tetradymite-type Hf2PTe2 (space group R-3m, No. 166) by r2SCAN+D3(BJ)-ATM → DOS within ~0.2 eV of EF 0.305 states/eV per atom
Rh3PtAl4 (space group Pmmm, No. 47), pressure: 6 GPa by r2SCAN+D3(BJ)+SOC → DOS within ~0.2 eV of EF 0.248 states/eV per atom